Calculated properties

amorphous SiO2 with a surface F coverage of 4.1 nm⁻², etch step (*O)SiF3 + *Si-F → *O-*Si + SiF4(g) (SiF4 leaving, with a neighbour's F; once the site has reacted with 2 HF), initial d(Si-F) = 1.56, 1.57, 1.57 Å and d(Si-O) = 1.60 Å at the reacting Si, 1.60 Å bond broken, cell area 1.45 nm² by HSE06-D3(BJ)//r2SCAN+rVV10 with a CCSD(T) cluster correction (remark: r2SCAN+rVV10 missed its lab check on barriers; one patch of a glass that a learned potential made; one site of one small amorphous model; the surface is metastable, as it has a lower form) → E_a 3.61 eV, E_a,rev (from adsorbed products) 1.43 eV